DFT results

With r2SCAN+rVV10, we obtain for trigonal Cr4VTe8 (space group P-3m1, No. 164) a states at the Fermi level of 0.30 per eV per atom.

Calculations on Zr5Sn2C3 (space group R-3m) with r2SCAN yield a states at the Fermi level of 0.27 per eV per atom.

With r2SCAN, we obtain for orthorhombic Y3CuAu3 (space group Imm2, No. 44) a states at the Fermi level of 0.61 per eV per atom.

Calculations on orthorhombic Nb3Mo2Fe (space group Cmmm, No. 65) with r2SCAN yield a states at the Fermi level of 0.62 per eV per atom.

Calculations on monoclinic Ca2IrSb2 (space group C2/m, No. 12) with r2SCAN+rVV10 yield a states at the Fermi level of 0.45 per eV per atom.

With r2SCAN, we obtain for rhombohedral Zr2Au2Zn15 (space group R-3m, No. 166) a states at the Fermi level of 0.25 per eV per atom.

With r2SCAN, we obtain for Ti2WC3 (space group C2/m) a states at the Fermi level of 0.30 per eV per atom.

Calculations on Zr6MnSe2 (space group P-62m) with r2SCAN yield a states at the Fermi level of 0.63 per eV per atom.